gas-phase dissociation MoMeCl⁻ → MoMe⁻ + Cl by ωB97M-V//ωB97X-D3(BJ) (remark: not checked against measurements) => dissociation energy at 0 K 4.99 eV